Simulation summary

compound  space group  case  method  remark  result
Ti3TaNb2C6  P2/m  -  r²SCAN  -  DOS near EF (about ±0.4 eV) 0.281 states/eV per atom; mixing energy relative to TiTaC₂ and TiNbC₂ in the P2/m structure 0.098 meV/atom
Ta2Nb2AsP3  Pmm2  -  GGA-PBEsol  -  DOS near EF (about ±0.4 eV) 0.216 states/eV per atom
Bi₂FeRuO₆  R3  -  r²SCAN  -  DOS near EF (about ±0.4 eV) 0.502 states/eV per atom; spin polarization around the Fermi energy -9.46 %; maximum local spin moment 3.933 Bohr magnetons
Cu₃NiAl₄  Im3̄m  -  GGA-PBE  -  DOS near EF (about ±0.4 eV) 0.231 states/eV per atom; mixing energy relative to NiAl and CuAl in the Pm3̄m structure -25.48 meV/atom
VWMoSi6  Fmm2  neutral W-on-Si antisite (next to 3 Mo, 5 Si, 1 V and 1 W), 27-atom cell  r2SCAN+SOC  doubtful: the average over energy may be far from the value at the Fermi level itself, and can even change the other way  DOS near EF (about ±0.4 eV) 0.253 states/eV per atom
HfNbZr₂Ti₂N₆  Pm  vanadium on the zirconium site (site 1 of 2), 1 out of 4  GGA-PBEsol  -  DOS near EF (about ±0.4 eV) 0.437 states/eV per atom; spin polarization around the Fermi energy 2.67 %
LuZrPt₃Au  Cm  -  GGA-PBEsol  -  DOS near EF (about ±0.4 eV) 0.472 states/eV per atom
hcp Al  P63/mmc  (10-10) surface, 19.7 Å film  WC  -  DOS near EF (about ±0.4 eV) 0.415 states/eV per atom